Computed values

When NiV (I41/amd, no. 141) is calculated with r²SCAN, the net magnetization is 0.79 μB/atom.
We ran r²SCAN on ordered ZnTe0.2Se0.8 (R3m, no. 160) and found that its net magnetization is 0.00 μB/atom.
When KH2PO4 (P-1, no. 2) is calculated with r²SCAN+rVV10, the net magnetization is 0.00 μB/atom.
When CuLu8Ge3O20 (P1, no. 1) is calculated with r²SCAN (remark: the magnetic order is undecided), the net magnetization is 0.09 μB/atom.
When C14 V2Ta is calculated with r²SCAN, the net magnetization is 0.00 μB/atom.
When G-phase Ni16Zr6Ge7 is calculated with r²SCAN, the net magnetization is 0.00 μB/atom.
We ran r²SCAN+rVV10 on Zn2GeSe4 (I-42m, no. 121) and found that its net magnetization is 0.00 μB/atom.
When Al24Sr16O48Se3Cl (F-43m, no. 216) is calculated with r²SCAN, the net magnetization is 0.00 μB/atom.
When PdTaTe5 (Cmcm, no. 63) is calculated with r²SCAN+rVV10, the net magnetization is 0.00 μB/atom.
When GaBi3Si6O18 (P3, no. 143) is calculated with r²SCANh, the net magnetization is 0.00 μB/atom.
When GaZnPS (Pmm2, no. 25) is calculated with r²SCAN+rVV10, the net magnetization is 0.00 μB/atom.
When ZrGa2 (Cmmm) is calculated with r²SCAN, the net magnetization is 0.00 μB/atom.
We ran r²SCAN on Nb2Co (I4/mcm) and found that its net magnetization is 0.00 μB/atom.
We ran r²SCAN+U on CdCu7Sr8F32 (Immm, no. 71) (remark: the magnetic order is undecided) and found that its net magnetization is 0.02 μB/atom.
When BaAc8Ir4 (C2/m) is calculated with r²SCAN, the net magnetization is 0.00 μB/atom.
We ran r²SCAN on Cu2InAlS4 (I-4) and found that its net magnetization is 0.00 μB/atom.
When PuTa2Ru3 (P-3m1) is calculated with r²SCAN (remark: the magnetic order is undecided), the net magnetization is 0.75 μB/atom.
When Tl2Pd2Sr (Pnma, no. 62) is calculated with r²SCAN, the net magnetization is 0.00 μB/atom.
When Cr4InSe8 (F-43m, no. 216) is calculated with r²SCAN, the net magnetization is 0.85 μB/atom.
When BiGa2S4 (P4/nnc) is calculated with r²SCAN, the net magnetization is 0.00 μB/atom.
When Sn2TiO6 (P-421m, no. 113) is calculated with HSE06, the net magnetization is 0.00 μB/atom.
We ran r²SCAN on Ir2BeSi (Fm-3m) and found that its net magnetization is 0.00 μB/atom.
We ran r²SCAN+rVV10 on TiC2O6 (R-3, no. 148) and found that its net magnetization is 0.00 μB/atom.
We ran r²SCAN+rVV10 on AuBi2PrO4 (P4/mmm, no. 123) (remark: 4f moments left out) and found that its net magnetization is 0.00 μB/atom.